First-principles data

Compound & Space group & Case & Theory & Result \\
\hline
RbMgH2F & P4/mmm & - & r2SCAN-L & atomic volume 13.4 Å³/atom \\
In$_7$N$_2$P$_4$As & R3m & -2.25% [11$\bar{2}$0] uniaxial strain, lateral dimensions fixed & PET-MAD-S 1.6 (machine-learned potential) & lowest optical-branch frequency at the BZ center (negative for an imaginary mode) 27.88 cm⁻¹ \\
Pd₄InGaAl₄ & C2/m & - & rev-vdW-DF2 & N(E) within ~0.4 eV of E$_F$ 0.257 states/eV per atom \\
Hf$_2$O & Pnnm & - & DFT-r2SCAN & electron-phonon coupling parameter 0.226; electron mean free path at 300 K 10.45 nm \\
Se$_2$PtS$_6$ & C2/m & - & rVV10 & E$_f$ -0.05 eV per atom \\
FePdAl2 & P4/mmm & - & mBEEF & N(E) within ~0.2 eV of E$_F$ 0.228 states/eV per atom; mean Fermi velocity ⟨v$_F$⟩ 6.156 10⁵ m/s \\
Si$_2$S$_3$O & C2 & +3% biaxial (010) strain at constant perpendicular cell length & DFT-HSE06 & calculated smallest direct gap 4.478 eV; E(ε) − E(0) 10.41 meV atom⁻¹; mean in-plane stress σ$_∥$ (positive = tensile) 2.525 GPa \\
YNbO4 & P2/c & - & PET-OMat-S (machine-learned potential) & lowest optical-branch frequency at the BZ center (negative for an imaginary mode) 127.8 cm⁻¹; mean phonon thermal conductivity κ$_{ph}$ at a temperature of 300 K 5.046 W/(m·K); orientation-averaged phonon thermal conductivity at 300 K for isotopically pure material 5.048 W/(m·K) \\
Ga$_3$AlSb$_4$ & Amm2 & - & DFT-HSE06 & largest normal-mode wavenumber at the simulation cell's Brillouin-zone center 327.2 cm⁻¹ \\
In4As3Sb & Pmm2 & - & DFT-PBEsol & atomic volume 29.7 Å³/atom \\
HfSe$_2$Cl$_2$ & P$\bar{1}$ & - & DFT (LDA) & atomic volume 23.3 Å³/atom \\
Hf$_2$GeN & P6$_3$/mmc & +2.4% (0001) biaxial strain & DFT-r2SCAN & lattice parameter a 3.322 Å; c-axis lattice parameter 13.00 Å; volumetric mass density 11.85 g/cm3; ⟨d$_{NN}$⟩ 2.403 Å; shortest center-to-vertex distance in the Hf coordination polyhedron 2.273 Å; longest Hf bond length in the first coordination shell 2.273 Å \\
WPt$_2$S$_2$Se$_4$ & P3m1 & - & vdW-DF-cx & atomic volume 20.1 Å³/atom \\
BaSnF6 & R-3m & +1% uniaxial strain along [11-20] & DFT-PBEsol & atomic volume 15.1 Å³/atom \\
B₂Ru₂Tb & No. 139 & -1% uniaxial strain along [110] & HSEsol & net magnetic moment μ 1.23 Bohr magnetons per atom \\
Ca$_3$Cd$_2$Cu$_2$As$_4$ & P$\bar{3}$m1 & -0.75% (11$\bar{2}$0) biaxial strain & DFT-r2SCAN & atomic volume 21.4 Å³/atom \\